Calculated properties

cubic ordered RbCl0.25Br0.75 [Pm-3m, cubic], under uniaxial strain of +2.4% in the [110] direction by PET-MAD-S 1.6+D3(BJ) (machine-learned potential) → lowest zone-center optical phonon frequency (negative if imaginary) 31.98 cm-1
rhombohedral AlBBaO6Sn [R3, rhombohedral] by r2SCAN → cell volume per atom 14 A^3/atom
tetragonal ordered MgS0.8Te0.2 [I-4m2, tetragonal], biaxially strained by +1% in the (001) plane by SG4 → lowest zone-center optical phonon frequency (negative if imaginary) 46.96 cm-1, ⟨ε∞⟩ 4.585, directionally averaged long-wavelength refractive index 2.141, birefringence (ne − no) -0.002
tetragonal Cu2Se4ZnZr [I-42m, tetragonal], applied [001]–[100] shear of +1.5% by PBEsol (remark: doubtful) → low-frequency dielectric constant 13